Simulation summary

[r2SCAN] triclinic Sn2Sr3BaTe6 in P1 (remark: doubtful): electron band mass = 0.25 mₑ
[r2SCAN] tetragonal InAu2Zr3 in P4/mmm, Hf-on-Zr substitution (next to 4 Au, 4 In and 4 Zr), 1/12 substitution: substitution energy E_sub = 0.26 eV
[BEEF-vdW] hexagonal Cd2Th(11-20) in P6/mmm, thickness t = 12.5 Å (remark: doubtful: it includes the strain energy of another functional's geometry): surface energy = 0.89 J/m2
[r2SCAN] monoclinic NaPSe3 in C2/m: volume = 26.8 Å3/atom
[PBEsol] tetragonal SnGe2N4 in I-42d, neutral Sn-on-Ge antisite, relative to the pure elements, supercell of 28 atoms: formation energy = 0.92 eV
[LDA] hexagonal InPtSr in P-62m (remark: doubtful: it includes the strain energy of another functional's geometry): ΔHf = -0.77 eV atom⁻¹
[vdW-DF-C09] LiNbIrAl in F-43m, (110) surface, 10.8 Å film (remark: doubtful: it includes the strain energy of another functional's geometry): surface energy = 2.63 J/m2
[PBEsol] tetragonal HgMgS2 in I-42d, As-on-S substitution, 1/16 substitution: substitution energy E_sub = 2.35 eV